First-principles data

compound	case	theory	remark	binding energy of the Co 2p3/2 photoemission line (zero at the Fermi level, calibrated using one measured line) [eV]
adsorbate-free (111) surface of CoSi2 with Si/Co/Si as its top three atomic layers	surface Co atom (bonded to 7 Si, and to I of the adsorbate; 0.5 Å below the adsorbate-free surface's top heavy atom; one of 2 alike) beside intact adsorbed TiI4, surface coverage 0.91 nm⁻²	r²SCAN ΔSCF on r²SCAN+rVV10 geometries	its lab check passed, but had no case like this; partly dissociated, with a bond stretched by over 18%; its calibration, in a metal, may not carry over; at best metastable, as a reacted form is lower	778.33
uncovered (0001) face of cobalt	surface Co atom (bonded to 9 Co, and to N of the adsorbate; 0.1 Å above the adsorbate-free surface's top heavy atom) beside the adsorbed product of the step NH3 → NH2* + H* (NH3 dissociates at a bond to H), surface coverage 1.19 nm⁻²	r²SCAN ΔSCF on r²SCAN+rVV10 geometries	its calibration, in a metal, may not carry over; the product may have lower forms; about the mean of a spin-split line	778.44